Crystal	System	Method	Remark	Core-level Si 2p3/2 binding-energy shift (relative to Si bonded to 3 O and C in gaseous SiPh(OMe)3) [eV]
amorphous SiO₂ after drying, with 1.4 free OH/nm² and exposed, strained Si centers	Si atom (in C8H11O2Si; bonded to 2 O and C, and to O of the surface) of reacted SiPh(OMe)3 (split into C8H11O2Si (on O) and CH3O (on Si)), adsorption density 0.69 nm⁻²	PBEsol ΔSCF on r2SCAN+rVV10 geometries	not checked against measurements; one small patch, and a learned potential made the glass; the surface is metastable, as it has a lower form; other products may be lower	-0.38